First-principles data

According to LDA, Al2MgSSeTe2 [P1, no. 1] has an electron effective mass of 0.25 m_e.
At the LDA level, C6Hf2Ta3V [P-3m1, no. 164] shows a calculated band gap of 0.0 eV.
At the PBEsol level, CuFrS [Cmcm, no. 63] (remark: without LO-TO splitting) shows a highest zone-center phonon of 429 cm-1.
At the PET-OMAD-S (machine-learned potential) level, BiGe2P3Zn2 [C2, no. 5] shows a volume of 22 Å³/atom.
According to LDA, GaLi2 [Cmcm, no. 63] has a density of states within about 0.2 eV of the Fermi level of 0.229 states/eV per atom.
At the r2SCAN level, 2H-Ag ((11-20)-plane biaxial strain: +1%) shows a density of states within about 0.2 eV of the Fermi level of 0.267 states/eV per atom, a mean Fermi velocity of 14.36 10⁵ m/s, an energy relative to the unstrained cell of 1.441 meV/atom and a mean in-plane stress, positive in tension of 1.496 GPa.
At the HSE06+BSE level, Ba2Hf2O7Sr [I4/mmm, no. 139] shows a binding energy of the lowest direct exciton of 0.484 eV, an energy of the lowest bright exciton of 4.843 eV and a refractive index at 589 nm with excitons of 2.125.
At the r2SCAN level, Ba3O7Sc2 [I4/mmm, no. 139] shows a volume of 16 Å³/atom.
At the r2SCAN+D3(BJ) level, ordered In0.5Ga0.5Se0.5Te0.5 [P3m1, no. 156] ((0001)-plane biaxial strain: -1.5%) shows an energy relative to the unstrained cell of 3.798 meV/atom and a mean in-plane stress, positive in tension of -1.387 GPa.
At the SG4 level, Si2TaTi [P2/m, no. 10] shows a density of states within about 0.2 eV of the Fermi level of 0.742 states/eV per atom and a mean Fermi velocity of 4.343 10⁵ m/s.
According to PBEsol, KClF2 [R-3m] has a lowest optical phonon at the zone centre (negative if imaginary) of 92.95 cm⁻¹, a mean electronic relative permittivity of 2.085, a long-wavelength refractive index (mean over directions) of 1.444 and a birefringence (extraordinary less ordinary index) of 0.264.
According to HSE06, ordered ScIn0.75Ga0.25O3 [P-1, no. 2] has a calculated smallest direct gap of 4.685 eV.